Calculated properties

Crystal  Space group  Method  Result
triclinic C₂₄H₂₄F₆PS₁₆  #2  r²SCAN+rVV10  n(S 3p) per atom summed over filled states 3.7; centre of gravity of the occupied S 3p states with respect to the Fermi energy -4.84 eV; n(F 2p) per atom summed over filled states 5.4; centre of gravity of the occupied F 2p states with respect to the Fermi energy -6.38 eV
tetragonal CaRhPdGa₂  #119  r2SCAN  n(Ga 4p) per atom summed over filled states 2.4; centre of gravity of the occupied Ga 4p states with respect to the Fermi energy -2.89 eV
triclinic CeFeSi₂  #2  r2SCAN  n(Ce 5d) per atom summed over filled states 2.6; centre of gravity of the occupied Ce 5d states with respect to the Fermi energy -2.81 eV; n(Ce 4f) per atom summed over filled states 1.0; centre of gravity of the occupied Ce 4f states with respect to the Fermi energy -0.63 eV; n(Fe 3d) per atom summed over filled states 7.0; centre of gravity of the occupied Fe 3d states with respect to the Fermi energy -2.02 eV
La6ON5  C2/m  r2SCAN  n(La 5d) per atom summed over filled states 1.4; centre of gravity of the occupied La 5d states with respect to the Fermi energy -2.57 eV; n(La 4f) per atom summed over filled states 0.2; centre of gravity of the occupied La 4f states with respect to the Fermi energy -2.26 eV; n(O 2p) per atom summed over filled states 4.8; centre of gravity of the occupied O 2p states with respect to the Fermi energy -4.42 eV
orthorhombic Fr₂MnV₂O₆Br₂  #35  r²SCAN+U  n(Mn 3d) per atom summed over filled states 5.2; occupied Mn 3d band centre relative to the VBM -2.48 eV; n(V 3d) per atom summed over filled states 2.9; occupied V 3d band centre relative to the VBM -4.10 eV; n(O 2p) per atom summed over filled states 4.8; occupied O 2p band centre relative to the VBM -3.19 eV
monoclinic Rb₂Sc₂US₆  #12  r²SCAN+rVV10  n(Rb 4p) per atom summed over filled states 6.0; occupied Rb 4p band centre relative to the VBM -11.41 eV; n(Sc 3d) per atom summed over filled states 1.6; n(U 6d) per atom summed over filled states 2.4; n(U 5f) per atom summed over filled states 2.9; occupied U 5f band centre relative to the VBM -0.74 eV
hexagonal Eu₂PtSi₃  #191  r2SCAN  n(Eu 5d) per atom summed over filled states 1.7; centre of gravity of the occupied Eu 5d states with respect to the Fermi energy -3.08 eV; n(Eu 4f) per atom summed over filled states 6.8; centre of gravity of the occupied Eu 4f states with respect to the Fermi energy -0.33 eV; n(Pt 5d) per atom summed over filled states 9.0; centre of gravity of the occupied Pt 5d states with respect to the Fermi energy -3.70 eV
monoclinic La₆Ag₃Au  #11  r2SCAN  n(Au 5d) per atom summed over filled states 9.5; centre of gravity of the occupied Au 5d states with respect to the Fermi energy -4.93 eV
cubic Ti₄Fe₇Ge₆  #229  r2SCAN  n(Ge 4p) per atom summed over filled states 3.2; centre of gravity of the occupied Ge 4p states with respect to the Fermi energy -3.77 eV
cubic NbCoCuGa  #216  r2SCAN  n(Nb 4d) per atom summed over filled states 4.5; occupied Nb 4d band centre relative to the VBM -2.91 eV; n(Co 3d) per atom summed over filled states 7.9; occupied Co 3d band centre relative to the VBM -2.03 eV; n(Cu 3d) per atom summed over filled states 9.7; occupied Cu 3d band centre relative to the VBM -3.72 eV
triclinic KTa₂Cl₁₁  #2  r²SCAN+rVV10  n(K 3p) per atom summed over filled states 6.0; occupied K 3p band centre relative to the VBM -11.54 eV; n(Ta 5d) per atom summed over filled states 3.3; n(Cl 3p) per atom summed over filled states 5.3; occupied Cl 3p band centre relative to the VBM -1.74 eV
tetragonal Rh₅Ir₄Zn  #123  r2SCAN  n(Rh 4d) per atom summed over filled states 8.2; centre of gravity of the occupied Rh 4d states with respect to the Fermi energy -3.21 eV; n(Ir 5d) per atom summed over filled states 7.8; centre of gravity of the occupied Ir 5d states with respect to the Fermi energy -3.73 eV; n(Zn 3d) per atom summed over filled states 10; centre of gravity of the occupied Zn 3d states with respect to the Fermi energy -7.26 eV